Computed values

* amorphous InGaZnO4 (cooled at 270 K/ps), Ga atom (bonded to 4 O; 3.36 Å from the defect) at interstitial H (charge +1; as a hydroxyl; nearest metals Ga at 2.3 Å, Ga at 2.5 Å, In at 3.2 Å, Ga at 3.4 Å and In at 3.5 Å): DFT-r2SCAN (remark: such values missed their lab check; a learned potential made the glass; includes a lasting rearrangement of the glass) ⁷¹Ga quadrupole coupling constant (C_Q) 20.6 MHz, asymmetry ηQ of the quadrupole coupling tensor 0.67